According to r2SCAN+rVV10 with HSE06 band edges, a TiGe$_{2}$(111)/BaCu$_{2}$S$_{2}$(001) Schottky contact (remark: this method failed a lab check: a barrier's change between two metals on one substrate) has a Φ$_{Bn}$ of 1.45 eV and a Φ$_{Bp}$ of 0.58 eV. According to r2SCAN with HSE06 band edges, IrSi on Si(001), with segregated Sn (remark: this method failed its lab check) has a Φ$_{Bn}$ of 0.61 eV and a Φ$_{Bp}$ of 0.51 eV.